At the PBEsol level, a 2-atom Mn cluster on θ-TaN(0001), with a full layer of NH in the places of the next N (lowest heaped or upright form) (remark: an idealized termination) shows a shortest Mn-Mn bond length in the cluster of 2.13 angstrom, a shortest adsorbate–N(surface) distance of 1.95 angstrom, a net Bader charge of the cluster of 0.69 e, a cluster net spin magnetic moment from Hirshfeld analysis of 1.2 μB and a binding energy of the cluster to the surface, relative to the free cluster in the same frozen geometry (positive if bound) of 4.31 eV.

At the r2SCAN+rVV10 level, a 4-atom Mn cluster on the β-Si₃N₄(10-10) surface with NH₂ and NH groups at 4.5 and 4.5 per nm², respectively (lowest heaped or upright form) (remark: may include a change of the surface itself; its magnetic state differs between methods) shows a shortest Mn-Mn bond length in the cluster of 2.63 angstrom, a shortest adsorbate–N(surface) distance of 2.16 angstrom, a net Bader charge of the cluster of 0.11 e, a cluster net spin magnetic moment from Hirshfeld analysis of 17.9 μB and a binding energy of the cluster to the surface, relative to the free cluster in the same frozen geometry (positive if bound) of 2.13 eV.